DFT-PBE run on ordered Ba₀.₅Ca₀.₅TiO₃ (space group Imm2, orthorhombic), -2% strain applied along the [100] axis (remark: doubtful) finished: longest center-to-vertex distance in the Ti coordination polyhedron = 2.164 Å
DFT-PBEsol run on HfTi3O8 (space group C2/m), -2% biaxial strain in the (100) plane finished: longest center-to-vertex distance in the Ti coordination polyhedron = 2.019 Å, εzz (z normal to the (100) plane) = 2.537 %
DFT-PBE run on Ti₃Nb (space group Imm2, orthorhombic) finished: longest center-to-vertex distance in the Ti coordination polyhedron = 3.041 Å
DFT-PBE run on ordered PbHf₀.₅Ti₀.₅O₃ (space group Pmm2, orthorhombic) finished: longest center-to-vertex distance in the Ti coordination polyhedron = 2.059 Å
DFT (LDA) run on TiNbAl6 (space group C2/m), -2% biaxial strain in the (100) plane finished: longest center-to-vertex distance in the Ti coordination polyhedron = 2.845 Å, εzz (z normal to the (100) plane) = 0.761 %
DFT (LDA) run on titania(B), biaxial ε∥ = +1.5%, (001) plane finished: longest center-to-vertex distance in the Ti coordination polyhedron = 2.116 Å, εzz (z normal to the (001) plane) = -1.060 %
DFT-PBE run on TiNb (space group Cmmm), +2% biaxial strain in the (010) plane finished: longest center-to-vertex distance in the Ti coordination polyhedron = 2.893 Å, εzz (z normal to the (010) plane) = -2.336 %
DFT-PBE run on Ti₂RuIrO₈ (space group Cmm2, orthorhombic), -3% strain applied along the [010] axis finished: longest center-to-vertex distance in the Ti coordination polyhedron = 2.072 Å, mean transverse normal strain = 0.844 %
DFT-PBE run on Ti₂MoVSi₄ (space group Pmm2, orthorhombic) finished: longest center-to-vertex distance in the Ti coordination polyhedron = 2.938 Å
PBE+D3(BJ) run on Hf2TiSnS8 (space group Cm), -3% biaxial strain in the (100) plane finished: longest center-to-vertex distance in the Ti coordination polyhedron = 2.492 Å, εzz (z normal to the (100) plane) = 1.492 %
DFT-PBEsol run on ordered Zr₀.₅Ti₀.₅Cu (space group Cm, monoclinic), +1% strain applied along the [001] axis finished: longest center-to-vertex distance in the Ti coordination polyhedron = 3.224 Å, mean transverse normal strain = -0.723 %
DFT-PBEsol run on Ti₃Nb₂Cr₃N₈ (space group Pm, monoclinic), biaxial ε∥ = +3.6%, (010) plane finished: longest center-to-vertex distance in the Ti coordination polyhedron = 2.278 Å, εzz (z normal to the (010) plane) = -2.391 %